Computed values

[B3LYP-D4/C-PCM with no outer waters] aqueous [Pb(C2H4NO2)2], distorted seesaw, singlet, ligand bound by 2 amine N and 2 carboxyl O; ligand, in any protonation state: glycinate: bond length r(Pb–O) to the ligand's carboxyl group = 2.487 Å, Pb-N(amino) bond length = 2.491 Å